Simulation summary

- AgCoRhF6 in #149: PET-OMat-S (machine-learned potential) (remark: without LO-TO splitting) highest phonon wavenumber at q = 0 (without LO–TO splitting) 475 1/cm
- zinc-blende ZnPo: PBEsol (remark: without LO-TO splitting) highest phonon wavenumber at q = 0 (without LO–TO splitting) 160 1/cm
- LiCoC2O6 in R-3: HSE06 (remark: without LO-TO splitting) highest phonon wavenumber at q = 0 (without LO–TO splitting) 1490 1/cm
- Mo2WCo5Ni4 in #25: SevenNet-l3i5 (machine-learned potential) (remark: without LO-TO splitting) highest phonon wavenumber at q = 0 (without LO–TO splitting) 277 1/cm
- YLuSi2O7 in C2: MACE-MPA-0 (machine-learned potential) (remark: without LO-TO splitting) highest phonon wavenumber at q = 0 (without LO–TO splitting) 1039 1/cm
- Ta6GaSi in P-6m2: PET-OMAD-S (machine-learned potential) (remark: without LO-TO splitting) highest phonon wavenumber at q = 0 (without LO–TO splitting) 296 1/cm
- TiWMoCo5 in #38: PET-OMat-S (machine-learned potential) (remark: without LO-TO splitting) highest phonon wavenumber at q = 0 (without LO–TO splitting) 276 1/cm
- Pd4Au2Ag3 in #12: PBEsol (remark: without LO-TO splitting) highest phonon wavenumber at q = 0 (without LO–TO splitting) 193 1/cm
- Na2PbBr4 in #12: PET-MAD-S 1.6 (machine-learned potential) (remark: without LO-TO splitting) highest phonon wavenumber at q = 0 (without LO–TO splitting) 171 1/cm
- MgCuO2 in I4mm: r²SCAN+D3(BJ) (remark: doubtful; without LO-TO splitting) highest phonon wavenumber at q = 0 (without LO–TO splitting) 713 1/cm
- CSe2 in #136: optB88-vdW (remark: without LO-TO splitting) highest phonon wavenumber at q = 0 (without LO–TO splitting) 1227 1/cm
- CaCu2Al in #166: SevenNet-l3i5 (machine-learned potential) (remark: without LO-TO splitting) highest phonon wavenumber at q = 0 (without LO–TO splitting) 306 1/cm